Computed values

Formula	Symmetry	Case	Functional	Result
TaPb$_{2}$FeO$_{6}$	Fm$\bar{3}$m	at the lattice parameters of ScPb$_{2}$TaO$_{6}$	PBEsol	net magnetization 0.50 Bohr magnetons per atom
SnTaSr$_{2}$O$_{6}$	P4/mmm	P = 5 GPa	PBEsol	average volume per atom 13.2 Å^3/atom
Nb$_{2}$PbCaO$_{6}$	P4/mmm	-	PBEsol	average volume per atom 12.9 Å^3/atom
ordered Ga$_{0.5}$Al$_{0.5}$N	P3m1	-	r2SCAN	speed of sound (longitudinal, polycrystalline) 8.797 km/s; transverse sound velocity v$_{t}$ of the polycrystalline aggregate 5.076 km/s; Debye temperature from elastic constants 756.8 K